Computed values

Compound  System  Functional  Remark  Result
W(110), with half a layer of O in threefold hollows (2×1)  band of the W-O stretch of O bonded to Hf and three W (the 2nd highest in wavenumber of 3 such; one mode per cell) at the reacting site after the step HfCl4 → HfCl3* + Cl*, 1.1 nm² cell  rev-vdW-DF2  the product may have lower forms  average length of the bonds undergoing the stretching vibration 2.092 Å
bare TiN(100)  band of the N-Si stretch of Si bonded to three C and N (mixed with the Ti-N stretch of N bonded to Si and five Ti; motion of the slab's own bonds; one mode per cell) at the reacting site after the step SiMe3Cl → SiMe3* + Cl*, 1.2 nm² cell  r2SCAN+rVV10  the product may have lower forms  average length of the bonds undergoing the stretching vibration 1.763 Å; longitudinal Cartesian force constant between the bonded atoms 14.5 eV/Å²; assigned motion's contribution to the vibrational band 43 %
clean Mo(110) surface  band of the symmetric Mo-C stretch of C bonded to three Mo, O and W (mixed with the skeletal bend at C bonded to three Mo, O and W; the higher in wavenumber of 2 such; one mode per cell) at the reacting site after the step W(CO)6 → W(CO)5* + CO*, 1.1 nm² supercell  PBEsol  the product may have lower forms  average length of the bonds undergoing the stretching vibration 2.228 Å
a-SiO₂ (4.1 OH/nm²)  band of the O-H stretch of hydrogen-bonded OH bonded to Si (the lower in wavenumber of 2 such; one mode per cell) at the reacting site before the step O-H* + (O)2Hf(C5H5)(NMe2)* → (O)3Hf(C5H5)* + HNMe2 (earlier: HfCp(NMe2)3 binds at O-H and loses NMe2 as HNMe2, then the grafted group loses NMe2 as HNMe2 to another O-H), 1.5 nm² supercell  r2SCAN+rVV10  one small patch, and a learned potential made the glass  average length of the bonds undergoing the stretching vibration 0.980 Å; longitudinal Cartesian force constant between the bonded atoms 40.2 eV/Å²; hydrogen-bonded H···O separation 1.66 Å
surface-hydroxylated α-Al₂O₃(0001) with bridge-bonded OH at an areal density of 15.3 nm⁻²  band of the C-C stretch of CH3 bonded to C (mixed with the rock of CH3 bonded to C; one mode per cell) at the reacting site after the step O-H* + Ru(EtCp)2 → O-Ru(EtCp)* + EtCpH, 1.4 nm² supercell  rev-vdW-DF2  the product may have lower forms  average length of the bonds undergoing the stretching vibration 1.529 Å
bare β-Si3N4(0001)  band of the antisymmetric C-H stretch of CH3 bonded to Si (the lower in wavenumber of 2 such; one mode per cell) at the reacting site after the step SiMe3(NMe2) → SiMe3* + NMe2*, 1.5 nm² cell  rev-vdW-DF2  the product may have lower forms  average length of the bonds undergoing the stretching vibration 1.104 Å
amorphous InGaZnO4 with 6.9 OH per nm²  band of the antisymmetric C-H stretch of CH2 bonded to C and O (3 modes per cell) at the reacting site after the step O-H* + Si(OEt)4 → O-Si(OEt)3* + EtOH, 1.2 nm² cell  PBEsol  one small patch, and a learned potential made the glass; the product may have lower forms  average length of the bonds undergoing the stretching vibration 1.106 Å
hydroxylated bixbyite In₂O₃(111) slab carrying 3.4 bridge-bonded OH per nm²  band of the O-H stretch of weakly hydrogen-bonded OH bonded to three In (one mode per cell) at the reacting site after the step O-H* + HfCl4 → O-HfCl3* + HCl, 1.8 nm² supercell  r2SCAN+rVV10  the product may have lower forms  average length of the bonds undergoing the stretching vibration 0.971 Å; longitudinal Cartesian force constant between the bonded atoms 46.0 eV/Å²; hydrogen-bonded H···Cl separation 2.51 Å
Ir(111) surface with a (2×2) overlayer of O in fcc hollows at 0.25 ML coverage  band of the C-H stretch of CH bonded to two C and Ir (the higher in wavenumber of 2 such; 4 modes per cell) at the reacting site after the step RuCp2 → Ru(C5H5)* + C5H5*, 1.0 nm² supercell  rev-vdW-DF2  the product may have lower forms  average length of the bonds undergoing the stretching vibration 1.091 Å
clean Cu(110) surface  band of the antisymmetric N-C stretch of CH3 bonded to N (mixed with the rock of CH3 bonded to N; one mode per cell) at the reacting site after the step SiMe3(NMe2) → SiMe3* + NMe2*, 1.1 nm² supercell  PBEsol  the product may have lower forms  average length of the bonds undergoing the stretching vibration 1.457 Å
2×1-reconstructed (100) face of silicon with one hydrogen atom chemisorbed on every dimer atom  band of the Si-H stretch of SiH bonded to three Si (the higher in wavenumber of 2 such; one mode per cell) at the reacting site after the step Si-H* + Hf(MeCp)2Me(OMe) → Si-Hf(MeCp)2(OMe)* + CH4, 1.2 nm² supercell  r2SCAN+rVV10  the product may have lower forms  average length of the bonds undergoing the stretching vibration 1.485 Å; longitudinal Cartesian force constant between the bonded atoms 16.5 eV/Å²
germanium (100)-(2×1) surface with one SH group and one hydrogen atom per dimer and the groups lined up on one side of the row  band of the antisymmetric C-H stretch of CH3 bonded to Si (6 modes per cell) at the reacting site after the step S-H* + SiMe3(NMe2) → S-SiMe3* + HNMe2, 1.3 nm² supercell  rev-vdW-DF2  the product may have lower forms  average length of the bonds undergoing the stretching vibration 1.102 Å
HfO₂(-111) (monoclinic, hydroxylated, terminal OH 2.3/nm², bridging OH 2.3/nm²)  band of the antisymmetric Mo-F stretch of F bonded to Mo (one mode per cell) at the reacting site before the step O-MoF5* + H2O → O-MoF4(OH)* + HF (earlier: MoF6 binds at O-H and loses F as HF), 1.3 nm² supercell  PBEsol  other bonds also changed, which the equation doesn't show  average length of the bonds undergoing the stretching vibration 1.845 Å
(10-10) face of GaN whose topmost Ga atoms each carry one NH₂ and whose topmost N atoms each carry one H  band of the N-H stretch of weakly hydrogen-bonded NH bonded to three Ga (one mode per cell) at the reacting site after the step N-H* + HfCl4 → N-HfCl3* + HCl, 1.0 nm² supercell  r2SCAN+rVV10  the product may have lower forms  average length of the bonds undergoing the stretching vibration 1.025 Å; longitudinal Cartesian force constant between the bonded atoms 37.7 eV/Å²; hydrogen-bonded H···Cl separation 2.44 Å
bare β-Ga2O3(010)  band of the C-H stretch of CH3 bonded to Si (mixed with the antisymmetric C-H stretch of CH3 bonded to N; one mode per cell) at the reacting site after the step SiMe3(NMe2) → SiMe3* + NMe2*, 1.4 nm² cell  r2SCAN+rVV10  the product may have lower forms  average length of the bonds undergoing the stretching vibration 1.097 Å; longitudinal Cartesian force constant between the bonded atoms 29.5 eV/Å²; assigned motion's contribution to the vibrational band 62 %
bare Al(111)  band of the C-O stretch of CO bonded to Al (mixed with the C-O stretch of CO bonded to Mo; one mode per cell) at the reacting site after the step Mo(CO)6 → Mo(CO)5* + CO*, 1.1 nm² cell  rev-vdW-DF2  the product may have lower forms  average length of the bonds undergoing the stretching vibration 1.153 Å